Computed values

- RuSi<sub>2</sub> (Cmce): r²SCAN, harmonic softest optical mode frequency at the Γ point (r2SCAN, negative for an unstable mode) 145 1/cm, ω<sub>max</sub>(Γ) (r2SCAN, no LO-TO splitting) 476 1/cm, softest cell-doubling zone-boundary phonon in r2SCAN (imaginary frequencies given as negative) 85 1/cm, wavenumber of the largest imaginary mode at the r²SCAN level (written as negative, 0 if absent) 0 1/cm, ω<sub>max</sub> (r2SCAN) 477 1/cm, avg. phonon freq. (DFT, r2SCAN) 302 1/cm
- CuMg3O4 (I4/mcm): r²SCAN, harmonic softest optical mode frequency at the Γ point (r2SCAN, negative for an unstable mode) 175 1/cm, ω<sub>max</sub>(Γ) (r2SCAN, no LO-TO splitting) 560 1/cm, softest cell-doubling zone-boundary phonon in r2SCAN (imaginary frequencies given as negative) 143 1/cm, wavenumber of the largest imaginary mode at the r²SCAN level (written as negative, 0 if absent) 0 1/cm, ω<sub>max</sub> (r2SCAN) 614 1/cm, avg. phonon freq. (DFT, r2SCAN) 367 1/cm